Computed values

PBE predicts that a B dopant on a C site (B_C) in Si2CGe [Pmn21] (12.5% B doping) has a unit-cell parameter a of 3.417 angstrom, a unit-cell parameter b of 7.202 angstrom, a lattice constant c of 4.992 angstrom, an avg. dopant–NN distance (4 neighbors) of 2.015 angstrom and a relative change in volume per atom of 0.975 %.